compound; symmetry; method; density [g/cm³]; energy above competing phases [meV/atom]; cohesive energy [eV/atom]
Na2AgSb; Cmcm; r2SCAN+rVV10; 4.48; -31; 2.48